First-principles data

1. CuGaOTe (R3m, No. 160), under 2 GPa pressure: AM05 (remark: doubtful) mean Fermi velocity 5.888 10⁵ m/s
2. hcp titanium, +1.5% [11̄00] uniaxial strain, lateral dimensions fixed: LDA (remark: doubtful) mean Fermi velocity 2.533 10⁵ m/s
3. ordered Ta₀.₅Nb₀.₅As₀.₅P₀.₅ (P3m1, No. 156), sheared by +3.6% between the [112̄0] and [0001] axes: RPBE (remark: doubtful) mean Fermi velocity 2.888 10⁵ m/s
4. HfN (hafnium nitride) (P6₃/mmc, No. 194): revTPSS (remark: doubtful) mean Fermi velocity 5.154 10⁵ m/s
5. ZrN (zirconium nitride) (P6₃/mmc, No. 194), +0.5% [0001] uniaxial strain: AM05 (remark: doubtful) mean Fermi velocity 4.753 10⁵ m/s
6. AgIn (Pm3̄m, No. 221): r2SCAN+D3(BJ) (remark: doubtful) mean Fermi velocity 12.66 10⁵ m/s
7. VN (P63/mmc): LDA (remark: doubtful) mean Fermi velocity 2.705 10⁵ m/s
8. dhcp aluminum (P6₃/mmc, No. 194), initial symmetry P63/mmc: PBEsol (remark: doubtful) mean Fermi velocity 12.99 10⁵ m/s